HSE06 gives Ti4IrRh(101) surface (space group P4/mmm, tetragonal) (slab thickness = 11.6 Å) a calculated band gap of 0.0 eV.
r²SCAN gives WV2O6(100) surface (space group P4_2/mnm, tetragonal) (slab thickness = 7.0 Å) (remark: doubtful: the run may have ended in a false, metastable or unconverged electronic or spin state) a calculated band gap of 0.0 eV.
r²SCAN gives a (110)-oriented slab of Hf5RuRh4 (thickness ~9 Å, Cu replacing the outermost Rh atoms) a calculated band gap of 0.0 eV.
r2SCAN+D3(BJ) gives Hf3TiS3Se5 (space group Pm, monoclinic) a calculated band gap of 0.4 eV.
HSE12s predicts that the (100) surface of SrNi2Si (space group Pmmn) (7.9 Å film) has a calculated band gap of 0.0 eV.
HISS predicts that a (010)-oriented slab of TaPd6Cu5 (~12 Å thick ({110} of the parent tetragonal lattice), outermost Cu replaced by Ni) has a calculated band gap of 0.0 eV.
HSE12s+SOC predicts that MgZrSb(001) surface (space group I4/mmm, tetragonal) (slab thickness = 14.7 Å) has a calculated band gap of 0.0 eV.
PBEsol gives rhombohedral LaFeO3 (space group R-3c) a calculated band gap of 0.0 eV.